Simulation summary

| Compound | Space group | Functional | Remark | top zone-centre optical mode [1/cm] |
|---|---|---|---|---|
| Heusler TiRu2Al | - | GGA-PBEsol | without LO-TO splitting | 331 |
| S1 Se1 Si1 | I212121 | r2SCAN meta-GGA | without LO-TO splitting | 531 |